Calculated properties

Crystal	Space group	Case	Method	Remark	Core-level O 1s binding-energy shift (relative to the same site in the perfect crystal) [eV]	Core-level O 1s binding-energy shift (relative to the mean over O's sites in the perfect crystal) [eV]
HfZrO4	Pc	Sc on Hf's site next to Sc on Hf's site, polar orthorhombic phase, Hf and Zr in alternate (001) planes, charge 0, atom: O with 1 O at 1.49 Å, 2 Sc at 2.19 to 2.26 Å and 1 Zr at 2.36 Å, 2.2 Å from the defect	PBEsol ΔSCF on r2SCAN geometries	such values missed their lab check	2.43	2.20